Simulation summary

Formula  Symmetry  Case  Functional  Remark  ²⁹Si a_iso [MHz]  Axial component b of the ²⁹Si hyperfine tensor (A∥ = a + 2b) [MHz]
β-Si₃N₄  P6₃/m  C substitutional on N neighboring a P substitutional on Si, charge +1, spin 1/2, on the N site with 3 Si at a mean 1.73 Å, about Cs symmetry, nucleus: Si with 3 N at 1.72 to 1.73 Å and 1 C at 1.84 Å, 1.84 Å from the atom with the most spin, mean of 2 alike  PBEsol on HSE06 geometries  the isotropic part lacks core polarization  25.6  0.67
diamond cubic Si  Fd-3m  Ni on Si's site, charge -1, spin 1/2, about Cs symmetry, nucleus: Si with 4 Si at 2.36 to 2.39 Å, 3.86 Å from the atom with the most spin, mean of 2 alike  r2SCAN on HSE06 geometries  not the lowest state that a search found; the ground state is unsure; the isotropic part lacks core polarization  5.51  0.66
4H-SiC  -  Mn substitutional on Si, 4H polytype, charge -1, spin 2, on the quasi-cubic site of Si, about Cs symmetry, nucleus: Si with 4 C at 1.83 to 1.90 Å, 3.09 Å from the atom with the most spin, mean of 2 alike, the higher in isotropic coupling's size of 2 such  DD-PBE0 on HSE06 geometries  the isotropic part lacks core polarization  -8.74  -0.64
quartz (SiO₂)  P3₂21  P substitutional on Si neighboring interstitial O, charge 0, spin 1/2, about C2 symmetry, nucleus: Si with 4 O at 1.61 to 1.62 Å, 3.26 Å from the atom with the most spin, mean of 2 alike  r2SCAN on HSE06 geometries  the isotropic part lacks core polarization  -0.03  -0.35